With r2SCAN on r2SCAN+rVV10 geometries, we obtain for a free-standing (010) film of 6 cation layers cut from polar orthorhombic (Pca21) Hf0.5Zr0.5O2 (polar axis c, Hf and Zr in alternate planes, with 2 × (O replaced by NH) on each face per 27 Å² cell) (remark: not checked against measurements; sensitive to the arrangement of H) a magnitude of the difference between its faces' vacuum levels of 0.02 eV.
With r2SCAN+rVV10, we obtain for an unsupported (201) nanosheet comprising 8 cationic layers of antipolar Pbca-HfO2 (indexed on a 10.0 × 5.2 × 5.0 Å cell, with 3 H2O taken up on each face per 74 Å² cell) (remark: not checked against measurements; sensitive to the arrangement of H) a magnitude of the difference between its faces' vacuum levels of 0.37 eV and a change in ionisation energy from the bare film (from the bulk band edge, mean of both faces) of 0.67 eV.